Simulation summary

Compound & Case & Method & Remark & +3/+2 CTL referenced to the VBM of amorphous In$_{2}$O$_{3}$ [eV] & +2/+1 CTL referenced to the VBM of amorphous In$_{2}$O$_{3}$ [eV] & +2/0 CTL referenced to the VBM of amorphous In$_{2}$O$_{3}$ [eV] \\
\hline
near-interface O vacancy with 2 N substituted for 2 O beside it, for amorphous HfO$_{2}$ on amorphous In$_{2}$O$_{3}$ & at a depth of 1.0 Å in amorphous HfO$_{2}$ from interface 1 & r2SCAN meta-GGA & one site in one model; one charge is only metastable; involves a charge at which two N have bonded as N2 or its anion; the defect moves or rebonds away from this site; includes a wider rearrangement of the stack; the same calculation in HSE06 missed its lab check & 1.39 & 2.96 & 2.26 \\